Computed values

When the (101) surface of Pd5AlGe (P4/mmm) is calculated with r²SCAN, the adsorption energy of the undissociated H2S molecule with the r²SCAN meta-GGA is -0.82 eV.